Computed values

ZrNbPd2Ga2 in Pm, No. 6 was studied in SG4 (remark: doubtful: it includes the strain energy of another functional's geometry), where its excess enthalpy over a mechanical mixture of I4mm NbPdGa and I4mm ZrPdGa equals 7.843 meV/atom.